| Formula | Case | Method | Remark | Shortest Rh-Rh bond distance [Å] | Longest Rh–Rh bond length [Å] | Surface–adsorbate Rh–Al bond length [Å] |
|---|---|---|---|---|---|---|
| pristine Rh(111) | surface Rh atom (bonded to 9 Rh, and to Al of the adsorbate; level with the adsorbate-free surface's top heavy atom) beside intact adsorbed AlCl3, coverage 1.01 per nm² | r²SCAN+rVV10 | at best metastable, as a reacted form is lower | 2.64 | 2.75 | 2.44 |